Simulation summary

PBEsol run on chalcopyrite CuAlS2 finished: electron effective mass m* = 0.20 mₑ [observed: electron mass 0.12 m_e (single crystal, exciton reflectivity analysis)]
WC run on Sc2S2Se (Immm, no. 71), +4.5% [001]/[100] shear strain finished: electron effective mass m* = 0.46 mₑ